chalcopyrite copper aluminum disulfide (I-42d) by HSE06+D3 → formation enthalpy -0.97 eV/atom
orthorhombic La₂RuN₃ (Immm) by r2SCAN → ρ 7.50 g/cm^3, cohesive energy (E_coh) 5.86 eV/atom, DOS at the Fermi level 0.03 per eV per atom
tetragonal BaLaSb (I4/mmm) by r2SCAN+rVV10 (remark: the magnetic order is undecided) → total magnetic moment per atom 0.26 Bohr magnetons per atom
rhombohedral HgMo₃Te₆ (R3m) by r2SCAN+rVV10 → ρ 7.93 g/cm^3, formation energy with respect to competing phases 11 meV/atom, cohesive energy (E_coh) 3.61 eV/atom